First-principles data

non-crystalline TiO2 with 4.1 surface OH groups per square nanometer, dicarbonyl(methylcyclopentadienyl)(nitrosyl)molybdenum adsorbed, 1.46 nm² of surface per supercell by r2SCAN+rVV10 (remark: one patch of a glass that a learned potential made) → closest O···Ti contact, O of the molecule to Ti of the surface 2.26 Å, Bader net charge of the adsorbate 0.05 e